Simulation summary

Formula & Symmetry & Method & Remark & Formation energy [eV/atom] & expt. \\
\hline
MnCo$_{2}$NiB$_{4}$ & Pm, monoclinic & DFT (r2SCAN) & doubtful: it includes the strain energy of another functional's geometry & -0.3 & - \\
Ga4AlSb5 & Imm2 & DFT (PBE) & - & -0.2 & - \\
Cd$_{6}$Se$_{5}$Te & P3m1, trigonal & DFT (r2SCAN) & - & -0.7 & - \\
Mg2CdHgTe4 & Cm & DFT (r2SCAN) & doubtful: it includes the strain energy of another functional's geometry & -0.7 & - \\
VMo2N3 & P63/mmc & SevenNet-0 (machine-learned potential) & - & -0.7 & - \\
LiAuS & Fddd, orthorhombic & DFT (PBE) & - & -0.7 & - \\
Cu$_{3}$MnF$_{6}$ & R$\bar{3}$, rhombohedral & PBE+U & - & -1.9 & - \\
AlAgSTe & Pmm2 & AM05 & - & -0.3 & - \\
ordered WSe$_{1.5}$Te$_{0.5}$ & P3m1, trigonal & rev-vdW-DF2 & - & -0.4 & - \\
ZrSiO$_{4}$ & C2, monoclinic & revPBE & doubtful: it includes the strain energy of another functional's geometry & -2.9 & ZrSiO4 (zircon, I41/amd): formation enthalpy = -2033.4 kJ/mol (298 K) \\
TiCrC$_{2}$ & P4/mmm, tetragonal & SCAN & not the ground state; doubtful: it includes the strain energy of another functional's geometry & -0.4 & - \\
ordered W$_{0.75}$Mo$_{0.25}$Se$_{3}$ & P4/mmm, tetragonal & LAK & doubtful: it includes the strain energy of another functional's geometry & 0.3 & - \\